Simulation summary

- cubic CO$_2$ [Pa$\bar{3}$], at 6 GPa: r2SCAN+D3(BJ) lowest optical phonon at the zone centre (negative if imaginary) 118.5 cm⁻¹
- orthorhombic CaMgO$_2$ [Pmmn], +2.4% biaxial strain in the (001) plane, other dimensions held: r²SCAN (remark: without LO-TO splitting) highest zone-center phonon 525 cm-1
- SnGe3Si6 [Imm2], -3% biaxial strain in the (100) plane: BEEF-vdW (remark: doubtful: differences from other cells or methods may come from unequal k-meshes, smearings or other settings) lowest optical phonon at the zone centre (negative if imaginary) 41.25 cm⁻¹
- rhombohedral ordered Ga$_{0.5}$Al$_{0.5}$P$_{0.75}$Sb$_{0.25}$ [R3m]: GGA-PBEsol formation energy -0.32 eV/atom
- monoclinic Zr$_3$Ti$_6$CN$_2$ [C2/m], +0.8% biaxial strain in the (001) plane: r²SCAN lattice constant a 7.771 Å, lattice constant b 8.642 Å, lattice constant c 5.573 Å, density 5.346 g/cm³, mean distance to the nearest neighbour 2.132 Å, shortest distance from C to its first shell of neighbours 2.083 Å
- wurtz-stannite Cu$_2$CdSiSe$_4$, +6.75% shear strain between [100] and [001]: PET-OMat-S (machine-learned potential) lowest optical phonon at the zone centre (negative if imaginary) 29.48 cm⁻¹
- hexagonal NbTe [P6$_3$/mmc]: HISS theoretical band gap 0.00 eV
- SrLaNS [R3m]: GGA-PBEsol bulk modulus 83 GPa
- monoclinic Ba$_2$SnI$_6$ [C2/m], on the lattice of Sr2SnI6: r2SCAN+rVV10 mean distance to the nearest neighbour 3.258 Å, mean distance from the Ba site to its 6 nearest neighbours 3.423 Å
- cubic W$_6$IrNi [Pm$\bar{3}$], on the lattice of Nb6IrNi: GGA-PBEsol density of states within about 0.2 eV of the Fermi level 1.284 states/eV per atom
- trigonal SrCrF$_6$ [P312], on the lattice of SrMoF6: r²SCAN largest spin moment on one atom 1.736 μB
- monoclinic Sr$_2$Ag$_3$In [Cm]: vdW-DF2 volume 29.9 Å³/atom
- SrCu2Sn2 [C2/m]: BLYP volume 24.6 Å³/atom
- rhombohedral Rb$_2$K$_2$CdSb$_2$ [R$\bar{3}$m]: GGA-PBEsol hole mass (harmonic mean over directions) 1.360 m_e, shear modulus (Hill average) 5.95 GPa, Young's modulus (Hill average) 15.37 GPa, elastic constant C11 22.43 GPa, elastic constant C12 7.68 GPa
- rhombohedral MnFe$_2$Co [R$\bar{3}$m]: GGA-PBEsol (remark: doubtful) density of states within about 0.2 eV of the Fermi level 1.353 states/eV per atom, mean Fermi velocity 2.949 10⁵ m/s, spin polarisation near the Fermi level -9.71 %, shear modulus (Hill average) 140.2 GPa, Young's modulus (Hill average) 348.0 GPa, elastic constant C11 451.5 GPa
- cubic Ba$_2$ZrMnO$_6$ [Fm$\bar{3}$m]: GGA-PBEsol (remark: not the ground state; doubtful) hole mass (harmonic mean over directions) 3.417 m_e